{"formula": "Si(111):Cl", "case": "reaction SiCl2(g) + Cl* → SiCl3* (insertion in a surface bond) at a surface Si atom, A = 1.15 nm² per surface cell", "xc": "transition-state theory on HSE06-D3(BJ)//r²SCAN+rVV10 with a ωB97M-V cluster correction", "remark": "not checked against measurements", "lg(r/s⁻¹) per free surface site, gas → TS, 1 Torr, 400 °C": -5.8, "lg(r/s⁻¹) per free surface site, gas → TS, 1 Torr, 600 °C": -4.2, "lg(r/s⁻¹) per free surface site, gas → TS, 1 Torr, 800 °C": -3.2, "lg(r/s⁻¹) per free surface site, gas → TS, 1 Torr, 1000 °C": -2.5, "log10 of the surface reaction rate constant in s⁻¹, starting from the adsorbed state, at 400 °C": 2.5, "log10 of the surface reaction rate constant in s⁻¹, starting from the adsorbed state, at 600 °C": 4.4}
{"formula": "hydroxylated α-cristobalite SiO2(101) (4.9 OH/nm², single silanols)", "case": "etch step (*O)3Ge(OH) + HCl(g) → (*O)3GeCl + H2O(g) (HCl replacing OH; Ge in place of the reacting Si atom), simulation cell of 1.63 nm²", "xc": "transition-state theory on HSE06-D3(BJ)//r²SCAN+rVV10 with a ωB97M-V cluster correction", "remark": "r2SCAN+rVV10 missed its lab check on barriers", "common logarithm of the rate in s⁻¹ per empty site for crossing the barrier from the gas at 1 Torr and 25 °C": -3.3, "common logarithm of the rate in s⁻¹ per empty site for crossing the barrier from the gas at 1 Torr and 250 °C": -1.0, "common logarithm of the rate in s⁻¹ per empty site for crossing the barrier from the gas at 1 Torr and 600 °C": 0.2, "log10 k (k in s⁻¹, reaction from the adsorbed state, 25 °C)": 1.7, "log10 k (k in s⁻¹, reaction from the adsorbed state, 250 °C)": 6.1, "log10 k (k in s⁻¹, reaction from the adsorbed state, 600 °C)": 8.5}
{"formula": "Si3N4 (amorphous, surface NH2: 4.3 nm⁻², surface NH: 4.3 nm⁻²)", "case": "etch step (*N)2(*NH)Si(NH2) + HF(g) → (*N)2(*NH)SiF + NH3(g) (HF replacing NH2, with a neighbouring group of the surface as the proton's relay), Si center with Si-N distances of 1.71, 1.71, 1.81 and 1.85 Å before reaction, 1.71 Å bond cleaved, 1.16 nm² simulation cell", "xc": "transition-state theory on RPBE//r²SCAN+rVV10", "remark": "r2SCAN+rVV10 missed its lab check on barriers; its edge-sharing tetrahedra may be unusually reactive; one patch of a glass that a learned potential made; one site of one small amorphous model; other bonds change too; the surface is metastable, as it has a lower form", "common logarithm of the rate in s⁻¹ per empty site for crossing the barrier from the gas at 1 Torr and 25 °C": -11.2, "common logarithm of the rate in s⁻¹ per empty site for crossing the barrier from the gas at 1 Torr and 250 °C": -5.8, "common logarithm of the rate in s⁻¹ per empty site for crossing the barrier from the gas at 1 Torr and 600 °C": -2.9}
{"formula": "clean strained-Ge (001) surface (2×1, +1.5% in-plane strain)", "case": "reaction Si2H6(g) → Si2H5* + H* (dissociative adsorption) at the two atoms of one dimer (bare Ge and bare Ge), A = 2.64 nm² per surface cell", "xc": "transition-state theory on HSE06-D3(BJ)//r²SCAN+rVV10", "remark": "r2SCAN+rVV10 missed its lab check on barriers", "lg(r/s⁻¹) per free surface site, gas → TS, 1 Torr, 300 °C": 2.6, "lg(r/s⁻¹) per free surface site, gas → TS, 1 Torr, 400 °C": 2.4, "lg(r/s⁻¹) per free surface site, gas → TS, 1 Torr, 500 °C": 2.3, "log10 of the surface reaction rate constant in s⁻¹, starting from the adsorbed state, at 300 °C": 7.2, "log10 of the surface reaction rate constant in s⁻¹, starting from the adsorbed state, at 400 °C": 7.9, "log10 of the surface reaction rate constant in s⁻¹, starting from the adsorbed state, at 500 °C": 8.5}
{"formula": "clean Si(001)-2x1, one Ge in the nearest non-bonded like site of the top layer", "case": "reaction GeH4(g) → GeH3* + H* (dissociative adsorption) at the two atoms of one dimer (bare Si and bare Si), A = 2.36 nm² per surface cell", "xc": "transition-state theory on RPBE//r²SCAN+rVV10", "remark": "r2SCAN+rVV10 missed its lab check on barriers", "lg(r/s⁻¹) per free surface site, gas → TS, 1 Torr, 400 °C": -0.1, "lg(r/s⁻¹) per free surface site, gas → TS, 1 Torr, 600 °C": 0.6, "lg(r/s⁻¹) per free surface site, gas → TS, 1 Torr, 800 °C": 1.1, "lg(r/s⁻¹) per free surface site, gas → TS, 1 Torr, 1000 °C": 1.5}